Calculated properties

1. a free-standing (001) film of 6 cation layers cut from monoclinic (P21/c) Hf0.5Zr0.5O2, Hf and Zr in alternate planes, with 1 × (O replaced by 2 Cl) on each face per 27 Å² cell: r2SCAN+rVV10 (remark: not checked against measurements) mean bond length of Cl bound to 1 cation (at the face with the lower vacuum level) 2.39 Å, mean Bader charge of Cl bound to 1 cation (at the face with the lower vacuum level) -0.64 e, mean bond length of Cl bound to 2 cations (at the face with the lower vacuum level) 2.62 Å, mean Bader charge of Cl bound to 2 cations (at the face with the lower vacuum level) -0.67 e, mean bond length of O bound to 3 cations (at the face with the lower vacuum level) 2.10 Å, mean Bader charge of O bound to 3 cations (at the face with the lower vacuum level) -1.28 e